Simulation summary

Crystal	Symmetry	Method	Largest local moment [Bohr magnetons]	Magnetic polarization J [T]	Absolute spin polarisation at the Fermi level [%]	Energetic preference for ferromagnetism over the lowest-lying alternative ordering [meV per magnetic atom]
MnBe3	P-4m2, no. 115	r2SCAN	3.16	0.00	0.00	-91